Simulation summary

alpha-quartz SiO2 [P3221], Al on Si's site next to interstitial Cu, charge +1, spin 1/2, about C1 symmetry, nucleus: O with 2 Si at 1.68 Å and 1 Cu at 1.92 Å, 1.92 Å from the atom with the most spin / PBEsol on HSE06 geometries / isotropic ¹⁷O HFCC -22.1 MHz / b(¹⁷O) in A∥ = a + 2b -8.61 MHz / nuclear quadrupole coupling constant of ¹⁷O 5.21 MHz / atomic spin population (Voronoi partitioning) 0.048 electrons
baddeleyite-type HfO₂, N atom occupying an O lattice site, charge 0, spin 1/2, on the O site with 3 Hf at a mean 2.08 Å, about C1 symmetry, nucleus: O with 4 Hf at 2.14 to 2.26 Å, 2.95 Å from the atom with the most spin / DD-PBE0 on HSE06 geometries (remark: this charge is never the stable one) / isotropic ¹⁷O HFCC -5.15 MHz / b(¹⁷O) in A∥ = a + 2b -2.58 MHz / nuclear quadrupole coupling constant of ¹⁷O -0.69 MHz / atomic spin population (Voronoi partitioning) 0.015 electrons